At the HSE06 hybrid DFT level, SrB5C2N2H3 [Cmc21] shows a formation energy of -0.59 eV/atom. According to r2SCAN meta-GGA, TiV2Mn2 [I4/mmm] has a formation energy of -0.14 eV/atom. According to HSEsol, Ba16CuAl6NbSb8S40 [P1] has a formation energy of -1.53 eV/atom. At the r2SCAN meta-GGA level, RbCuU2V2O12 [P21/c] shows a formation energy of -2.70 eV/atom. According to r2SCAN meta-GGA, TaMoN2 [C2/m] has a formation energy of -0.87 eV/atom. At the r2SCAN meta-GGA level, Sc3Zr2PbB8Bi [P3m1] shows a formation energy of -0.81 eV/atom. According to r2SCAN+rVV10, Sc2InO [Cmcm] has a formation energy of -1.92 eV/atom. At the r2SCAN meta-GGA level, Ba18Bi11O44(PO4) [P1] shows a formation energy of -2.03 eV/atom. At the r2SCAN meta-GGA level, Pt5Al2 [Ibam] shows a formation energy of -0.71 eV/atom. At the r2SCAN meta-GGA level, YbNi2As2 [P4/nmm] shows a formation energy of -0.78 eV/atom. At the r2SCAN meta-GGA level, HfTaCuGe3Se [P4/nmm] shows a formation energy of -0.54 eV/atom. At the r2SCAN+rVV10 level, defect chalcopyrite CdAl2S4 [I-4] shows a formation energy of -1.16 eV/atom. At the r2SCANh level, Ag16Cd8SnGe8S31 [P1] shows a formation energy of -0.44 eV/atom. At the r2SCAN+rVV10 level, Ba2SrLa5Ga12 [Pmm2] shows a formation energy of -0.69 eV/atom. According to vdW-DF3-opt2, SrMoS4 [C2/m] has a formation energy of -1.01 eV/atom. According to r2SCAN meta-GGA, ScHfC [Pnma] has a formation energy of -0.59 eV/atom. According to r2SCAN+rVV10, AgHg2InSe4 [Cm] has a formation energy of -0.35 eV/atom. According to r2SCAN meta-GGA, BaZn3(NH2)3F5 [P1] has a formation energy of -1.49 eV/atom. At the r2SCAN meta-GGA level, Co13Ni3 [Amm2] shows a formation energy of 0.01 eV/atom. At the r2SCAN meta-GGA level, Hf4CdGaBi2N2 [P63/mmc] shows a formation energy of -0.85 eV/atom. At the HSE06 hybrid DFT level, Mn3V2O8 (manganese orthovanadate) [P4332] shows a formation energy of -2.28 eV/atom. According to r2SCAN meta-GGA, Hg3Pt2Ir3Te6 [Cmcm] has a formation energy of -0.22 eV/atom. According to r2SCAN+rVV10, KLiSi10O21 [P2/c] has a formation energy of -2.95 eV/atom. At the r2SCAN+U level, ordered Ba0.5Sr1.5FeTiO6 [P4/mmm] shows a formation energy of -2.82 eV/atom. According to r2SCAN meta-GGA, RbTi2W3N6 [P-6m2] has a formation energy of -0.81 eV/atom. According to r2SCAN+U, Mg5Zn2NiO8 [P4/mmm] has a formation energy of -2.47 eV/atom. At the HSE06+D3 level, Li2CdSiTe3Se [Cm] shows a formation energy of -0.67 eV/atom. At the r2SCAN+rVV10 level, GeSi8C9 [P63cm] shows a formation energy of -0.25 eV/atom. At the r2SCAN meta-GGA level, BeMoO4 (beryllium molybdate) [P3121] shows a formation energy of -2.37 eV/atom. At the r2SCAN meta-GGA level, PbLuO2 [R-3m] shows a formation energy of -2.61 eV/atom. At the r2SCAN meta-GGA level, β-tantalum oxynitride shows a formation energy of -2.18 eV/atom. In experiments on Mo3Ge (Pm-3n), the formation enthalpy is -21 kJ/mol. According to r2SCAN meta-GGA, Mo3Ge [P4/nmm] has a formation energy of -0.03 eV/atom.